Calculated properties

formula; symmetry; case; method; result; experiment
TaPd2Se4; Pbam; -; r²SCAN+rVV10; "volumetric mass density 8.05 g/cc; energy above the convex hull of competing phases 53 meV/atom; crystal binding energy relative to isolated atoms 4.61 eV/atom; density of states at the Fermi level 0.22 per eV per atom"; -
VBaO3; R-3m, rhombohedral; double counting: following, bands: r2scan, kelvin: 600; r²SCAN+DMFT at 600 K; magnetic-ion share of the DMFT DOS at the gap edge where that share is smaller (0 if gapless or if a wide band sets the gap) 0.00 %; -
Ta10Cu9F60; I4/m, tetragonal; -; r²SCAN+U; "volumetric mass density 3.02 g/cc; energy above the convex hull of competing phases 61 meV/atom"; -
SnZnBaSe4; I-4, tetragonal; -; r2SCAN; calculated bandgap energy 2.23 eV; SnZnBaSe4 (orthorhombic): band gap = 1.88 eV
BiCa2LiO; P4/mmm, tetragonal; -; r²SCAN+rVV10; atomic volume 20.2 A^3/atom; -
CaNF; C2/m, monoclinic; -; r2SCAN; "volumetric mass density 2.95 g/cc; energy above the convex hull of competing phases 28 meV/atom; crystal binding energy relative to isolated atoms 5.00 eV/atom"; -
BeNiHfS4; Pnma; -; r²SCAN+rVV10; calculated bandgap energy 0.96 eV; -
Ga6Co5Fe (100); Immm, orthorhombic; -; r2SCAN; surface energy 1.55 J m⁻²; -